Simulation summary

r2SCAN meta-GGA run on LaY4N5 [C2/m] finished: calculated density = 6.07 g cm⁻³, cohesive energy = 6.28 eV per atom